First-principles data

wurtzite AlN with In on 8.33% of the cation sites, (0001) film at -1% biaxial strain, one quasi-random Al44In4N48 cell, single domain by r2SCAN meta-GGA (remark: not checked against measurements) -> piezoelectric stress coefficient e33 1.23 C/m2, piezoelectric stress coefficient e31 -0.63 C/m2, piezoelectric stress coefficient e15 -0.39 C/m2, e31,f -0.96 C/m2
amorphous InGaZnO4 of low density (4.75 g/cm³), Zn atom (bonded to 4 O at 1.90 to 2.22 Å), defect-free, quenched sample 5 by r2SCAN with semicore states (remark: such values missed their lab check; a learned potential made the glass; the sign means little, as η is near 1) -> C_Q (e²qQ/h) of ⁶⁷Zn 23.8 MHz
unsupported (211) nanosheet comprising 5 cationic layers of antipolar Pbca-HfO2, indexed on a 10.0 × 5.2 × 5.0 Å cell, at +3% biaxial strain, bare by one-shot HSE06 on r2SCAN+rVV10 orbitals and geometries (remark: not checked against measurements) -> surface energy (mean of both faces, relative to the equally strained crystal) 1.33 J m⁻², energy with respect to strain-free monoclinic bulk (P21/c) 519.7 meV per cation, bulk energy change from the unstrained monoclinic (P21/c) phase to the parent crystal at the slab's strain 125.4 meV per cation
an isolated pair of neutral Mo atoms, lowest electronic state found by scalar-relativistic r2SCAN -> energy difference ΔE between the second-lowest and lowest electronic configurations found at a separation of 0.8 Å 0.42 eV, energy difference ΔE between the second-lowest and lowest electronic configurations found at a separation of 0.9 Å 0.83 eV, energy difference ΔE between the second-lowest and lowest electronic configurations found at a separation of 1 Å 0.81 eV, energy difference ΔE between the second-lowest and lowest electronic configurations found at a separation of 1.1 Å 0.69 eV, energy difference ΔE between the second-lowest and lowest electronic configurations found at a separation of 1.2 Å 0.60 eV, energy difference ΔE between the second-lowest and lowest electronic configurations found at a separation of 1.3 Å 0.57 eV
appearance of F⁺ from gaseous OsOF2 under electron impact (co-products: OsOF + 2 e⁻) by B2GP-PLYP-D3(BJ)//ωB97X-D3(BJ) (remark: not checked against measurements) -> reaction threshold energy from thermochemistry at 0 K 22.14 eV
SiO2(101) (α-cristobalite, single SiOH: 4.9 nm⁻²), Si atom (in a molecule with no bond to the surface; bonded to N and 3 C) of intact adsorbed SiMe3(NEt2), coverage 0.61 per nm² by r2SCAN ΔSCF on r2SCAN+rVV10 geometries (remark: not checked against measurements) -> core-level Si 2p3/2 binding-energy shift (relative to Si bonded to N and 3 C in gaseous SiMe3(NEt2)) 0.19 eV, initial-state part of the Si 2p3/2 shift (relative to Si bonded to N and 3 C in gaseous SiMe3(NEt2)) 0.82 eV, final-state (screening) part of the Si 2p3/2 shift (relative to Si bonded to N and 3 C in gaseous SiMe3(NEt2)) -0.63 eV
a shorted capacitor of polar (Pca21) HfO2 (111) between N-ended VN(111) electrodes, 6 cation planes thick, rock-salt VN strained to fit the film, abrupt single-domain model, polarization counted from cubic fluorite by LDA on r2SCAN+rVV10 geometries (remark: the same calculation in HSE06 missed its lab check; the electrode is strained by up to 7.3%; an electrode reconstructed; sensitive to the k-mesh; sensitive to spin) -> electron Schottky barrier height with polarization pointing away from the interface 1.36 eV, electron Schottky barrier height with polarization pointing toward the interface 1.55 eV, hole barrier Φ_h at the interface with negative bound polarization charge 2.93 eV, hole injection barrier at the electrode to which the polarization points 2.74 eV
reaction Ru(cymene)(tmm)* → Ru(cyclo[C(CH(CH3)2)CHCHC(CH2)CHCH])(tmm)* + H* on Ru(0001) precovered with 5.0 H per nm², 1.59 nm² cell, cymene: p-cymene, tmm: trimethylenemethane by optB88-vdW//rev-vdW-DF2 (remark: the same calculation in rev-vdW-DF2 missed its lab check on clean surfaces' barriers; the search may have missed a lower arrangement of the layer; any barrier to entering the layer is left out) -> energy of the activated complex relative to the reactant in the gas phase -1.25 eV
monoclinic ZrO2 in P21/c, Si on Zr's site next to a vacancy of O, in its lowest form at each charge by DD-r2SCAN (remark: not checked against measurements) -> V_rel (q = 0) 3.8 Å³, slope of the defect formation energy versus biaxial strain in the (001) plane (tensile positive) for charge state 0 45 meV/%, dE_f/dε (uniaxial stress ∥ [100], tensile ε > 0, q = 0) -1 meV/%
gas-phase dissociation RhCp(py)⁺ (rearranged) → Rh(py)⁺ (rearranged) + Cp, py: pyridine by ωB97M-V//ωB97X-D3(BJ) (remark: not checked against measurements) -> E_diss at 0 K 3.47 eV
hexagonal aluminum nitride AlN in P63mc, #186, Cd_Al at the (10-10) IDB* inversion domain boundary, charge -1 by PBEsol on r2SCAN geometries (remark: not checked against measurements) -> ΔE_seg (site adjacent to the fault plane, nearest position, negative = segregation favored) -0.022 eV, segregation energy at the lowest-energy site near the fault (negative = bound) -0.036 eV
Ni adatom on the Ni/Si-terminated L1_2 Ni3Si(100) surface, top atoms shifted to the lowest form found in the cut's own cell by RPBE (remark: not checked against measurements; uses lower magnetic states in which it wasn't relaxed) -> ΔE_f^eff vs. stoichiometric bulk at 300 °C 0.55 eV
tetragonal molybdenum silicide MoSi2 in I4/mmm, #139, Zn solute, rich limits set by the pure elements or spontaneous vacancies, ignoring other compounds by PBEsol on r2SCAN geometries (remark: not checked against measurements; may not be converged with the cell's size; this route is in doubt) -> equilibrium interstitial diffusion activation energy Q in the Mo-rich limit, measured from its lowest-energy site 6.93 eV, equilibrium interstitial diffusion activation energy Q in the Si-rich limit, measured from its lowest-energy site 6.03 eV
antiparallel bilayer PtS2 sliding from AbC AcB to AbC BaC stacking, at +2% biaxial strain, sites lettered from the bottom, anions in capitals by DFT-LDA (remark: not checked against measurements) -> strained lattice constant a (fixed at the isolated layer's value at this strain) 3.589 Å, Δ(V_vac,top − V_vac,bottom) -270.6 mV, out-of-plane 2D switchable polarisation (magnitude of ΔP_z/2) 1.198 pC/m, interlayer slip barrier 31.48 meV per unit cell, sliding energy barrier per unit area 2.822 meV/Å^2, critical shear stress for interlayer sliding 695 MPa
the gas-phase reaction AlH3 → AlH2 + H by PBE0-D3(BJ) (remark: not checked against measurements) -> ΔH_rxn at 298 K 333.3 kJ/mol, ΔS at 298 K and 1 bar 121 J/(mol K)
gas-phase reaction TaCl4I → TaCl4 + I by a collision-limit estimate on ωB97M(2)//PBE0-D3(BJ) (remark: not checked against measurements) -> upper bound on log10(k∞/s⁻¹) at 200 °C -6.4, upper bound on log10(k∞/s⁻¹) at 300 °C -2.4, upper bound on log10(k∞/s⁻¹) at 400 °C 0.4